Calculated properties

DFT (r2SCAN) predicts that Ni [Pm-3n] has a ρ of 9.07 g/cc, an E<sub>compound</sub> − E<sub>competing</sub> phases of 173 meV per atom, an energy of cohesion of 4.48 eV/atom and a density of states at the Fermi level of 2.20 per eV per atom. In experiments on Ni (Fm-3m), the cohesive energy is 4.46 eV per atom (heat of atomization). In experiments on Ni (α), the density is 8.9 g/cm³ (293 K).